* C17H14ClCuN5O2 [P-1]: r²SCAN+rVV10 2p-projected electron count per N site in the occupied bands 3.7, centroid of the occupied N 2p PDOS (E_VBM = 0) -4.90 eV, 1s-projected electron count per H site in the occupied bands 0.6, centroid of the occupied H 1s PDOS (E_VBM = 0) -6.20 eV, 3p-projected electron count per Cl site in the occupied bands 5.6, centroid of the occupied Cl 3p PDOS (E_VBM = 0) -2.14 eV
* La5As4Se [Immm]: r²SCAN+rVV10 5d-projected electron count per La site in the occupied bands 1.9, 4f-projected electron count per La site in the occupied bands 0.2, EF-referenced center of mass of the occupied La 4f partial DOS -2.07 eV, 4s-projected electron count per As site in the occupied bands 1.5, EF-referenced center of mass of the occupied As 4s partial DOS -10.27 eV, 4p-projected electron count per As site in the occupied bands 3.8
* Nb2VPd [P4/mmm]: DFT (r2SCAN) 4d-projected electron count per Nb site in the occupied bands 4.2, EF-referenced center of mass of the occupied Nb 4d partial DOS -2.26 eV, 3d-projected electron count per V site in the occupied bands 3.9, EF-referenced center of mass of the occupied V 3d partial DOS -1.52 eV, 4d-projected electron count per Pd site in the occupied bands 9.2, EF-referenced center of mass of the occupied Pd 4d partial DOS -3.98 eV
* C16H14O6 [Pba2]: r²SCAN+rVV10 2p-projected electron count per C site in the occupied bands 2.6, centroid of the occupied C 2p PDOS (E_VBM = 0) -5.44 eV, 1s-projected electron count per H site in the occupied bands 0.6, centroid of the occupied H 1s PDOS (E_VBM = 0) -6.10 eV, 2p-projected electron count per O site in the occupied bands 4.5, centroid of the occupied O 2p PDOS (E_VBM = 0) -4.62 eV
* LiCe2Ir4Si3 [P-4m2]: DFT (r2SCAN) 5d-projected electron count per Ce site in the occupied bands 2.3, EF-referenced center of mass of the occupied Ce 5d partial DOS -3.06 eV, 4f-projected electron count per Ce site in the occupied bands 1.1, EF-referenced center of mass of the occupied Ce 4f partial DOS -0.63 eV, 5d-projected electron count per Ir site in the occupied bands 8.1, EF-referenced center of mass of the occupied Ir 5d partial DOS -3.19 eV
* Mg8InGa2 [P-1]: DFT (r2SCAN) 5s-projected electron count per In site in the occupied bands 1.6, EF-referenced center of mass of the occupied In 5s partial DOS -5.59 eV, 5p-projected electron count per In site in the occupied bands 3.3, EF-referenced center of mass of the occupied In 5p partial DOS -2.85 eV, 4s-projected electron count per Ga site in the occupied bands 1.7, EF-referenced center of mass of the occupied Ga 4s partial DOS -6.04 eV
* CsTlW2O8 [P-3m1]: DFT (r2SCAN) 5p-projected electron count per Cs site in the occupied bands 6.0, centroid of the occupied Cs 5p PDOS (E_VBM = 0) -5.28 eV, 6s-projected electron count per Tl site in the occupied bands 0.6, centroid of the occupied Tl 6s PDOS (E_VBM = 0) -5.83 eV, 6p-projected electron count per Tl site in the occupied bands 0.6, centroid of the occupied Tl 6p PDOS (E_VBM = 0) -3.58 eV
* K4(Se2)(SeH)2 [C2/m]: r²SCAN+rVV10 3p-projected electron count per K site in the occupied bands 6.0, centroid of the occupied K 3p PDOS (E_VBM = 0) -14.15 eV, 1s-projected electron count per H site in the occupied bands 0.6, centroid of the occupied H 1s PDOS (E_VBM = 0) -5.33 eV, 4p-projected electron count per Se site in the occupied bands 4.9, centroid of the occupied Se 4p PDOS (E_VBM = 0) -2.26 eV
* La3YO [Pm-3m]: r²SCAN+rVV10 2p-projected electron count per O site in the occupied bands 4.7, EF-referenced center of mass of the occupied O 2p partial DOS -4.74 eV
* Ba2GaGeAs [Pmmn]: r²SCAN+rVV10 5p-projected electron count per Ba site in the occupied bands 6.0, EF-referenced center of mass of the occupied Ba 5p partial DOS -13.56 eV, 4s-projected electron count per Ga site in the occupied bands 1.2, EF-referenced center of mass of the occupied Ga 4s partial DOS -6.64 eV, 4p-projected electron count per Ga site in the occupied bands 2.2, 4s-projected electron count per Ge site in the occupied bands 1.5
* YCuP [P-6m2]: DFT (r2SCAN) 4d-projected electron count per Y site in the occupied bands 2.2, EF-referenced center of mass of the occupied Y 4d partial DOS -2.86 eV, 3d-projected electron count per Cu site in the occupied bands 9.6, EF-referenced center of mass of the occupied Cu 3d partial DOS -4.05 eV, 3p-projected electron count per P site in the occupied bands 4.1, EF-referenced center of mass of the occupied P 3p partial DOS -4.14 eV
* BaAuAlSn2 [I4mm]: DFT (r2SCAN) 5s-projected electron count per Sn site in the occupied bands 1.6, EF-referenced center of mass of the occupied Sn 5s partial DOS -7.12 eV, 5p-projected electron count per Sn site in the occupied bands 2.9, EF-referenced center of mass of the occupied Sn 5p partial DOS -2.91 eV
* La4SnSbO [Cmcm]: r²SCAN+rVV10 5p-projected electron count per Sn site in the occupied bands 3.0, EF-referenced center of mass of the occupied Sn 5p partial DOS -1.55 eV, 5s-projected electron count per Sb site in the occupied bands 1.5, EF-referenced center of mass of the occupied Sb 5s partial DOS -9.25 eV, 5p-projected electron count per Sb site in the occupied bands 3.7, EF-referenced center of mass of the occupied Sb 5p partial DOS -2.48 eV
* CuZnRhF6 [P42nm]: DFT (r2SCAN) 3d-projected electron count per Cu site in the occupied bands 9.7, centroid of the occupied Cu 3d PDOS (E_VBM = 0) -0.58 eV, 3d-projected electron count per Zn site in the occupied bands 10, centroid of the occupied Zn 3d PDOS (E_VBM = 0) -6.52 eV, 4d-projected electron count per Rh site in the occupied bands 7.2, centroid of the occupied Rh 4d PDOS (E_VBM = 0) -2.97 eV
* KNaGeF6 [Pnma]: DFT (r2SCAN) 3p-projected electron count per K site in the occupied bands 6.0, centroid of the occupied K 3p PDOS (E_VBM = 0) -8.73 eV, 4s-projected electron count per Ge site in the occupied bands 0.5, centroid of the occupied Ge 4s PDOS (E_VBM = 0) -6.11 eV, 4p-projected electron count per Ge site in the occupied bands 0.7, centroid of the occupied Ge 4p PDOS (E_VBM = 0) -3.41 eV
* SrYPd4In2 [P-6m2]: DFT (r2SCAN) 5p-projected electron count per In site in the occupied bands 2.2, EF-referenced center of mass of the occupied In 5p partial DOS -2.70 eV
* Ca8In [I4/mmm]: DFT (r2SCAN) 5s-projected electron count per In site in the occupied bands 1.7, EF-referenced center of mass of the occupied In 5s partial DOS -4.97 eV, 5p-projected electron count per In site in the occupied bands 3.9, EF-referenced center of mass of the occupied In 5p partial DOS -1.09 eV
* CsKTl2Cl8 [I-4]: r²SCAN+rVV10 5p-projected electron count per Cs site in the occupied bands 6.0, centroid of the occupied Cs 5p PDOS (E_VBM = 0) -5.36 eV, 3p-projected electron count per K site in the occupied bands 6.0, centroid of the occupied K 3p PDOS (E_VBM = 0) -11.03 eV, 6s-projected electron count per Tl site in the occupied bands 1.0, centroid of the occupied Tl 6s PDOS (E_VBM = 0) -5.60 eV
* NbNiRhZn [I-4m2]: DFT (r2SCAN) 4d-projected electron count per Nb site in the occupied bands 4.4, EF-referenced center of mass of the occupied Nb 4d partial DOS -3.20 eV, 3d-projected electron count per Ni site in the occupied bands 8.8, EF-referenced center of mass of the occupied Ni 3d partial DOS -2.41 eV, 4d-projected electron count per Rh site in the occupied bands 8.4, EF-referenced center of mass of the occupied Rh 4d partial DOS -3.43 eV
* MgPd6Au2 [P42/mnm]: DFT (r2SCAN) 4d-projected electron count per Pd site in the occupied bands 9.4, EF-referenced center of mass of the occupied Pd 4d partial DOS -2.28 eV, 5d-projected electron count per Au site in the occupied bands 9.7, EF-referenced center of mass of the occupied Au 5d partial DOS -4.22 eV
* Sr3BiV3O12 [C2/m]: DFT (r2SCAN) 2p-projected electron count per O site in the occupied bands 4.9, centroid of the occupied O 2p PDOS (E_VBM = 0) -2.06 eV
* PdPt14Sb [Cmmm]: DFT (r2SCAN) 5p-projected electron count per Sb site in the occupied bands 3.1, EF-referenced center of mass of the occupied Sb 5p partial DOS -5.56 eV
* La3Rh7Sn2 [R-3m]: DFT (r2SCAN) 5s-projected electron count per Sn site in the occupied bands 1.3, EF-referenced center of mass of the occupied Sn 5s partial DOS -8.26 eV, 5p-projected electron count per Sn site in the occupied bands 2.5, EF-referenced center of mass of the occupied Sn 5p partial DOS -3.85 eV
* Ba3In2O5Cl2 [I4/mmm]: DFT (r2SCAN) 2p-projected electron count per O site in the occupied bands 5.2, centroid of the occupied O 2p PDOS (E_VBM = 0) -1.61 eV, 3p-projected electron count per Cl site in the occupied bands 5.7, centroid of the occupied Cl 3p PDOS (E_VBM = 0) -2.92 eV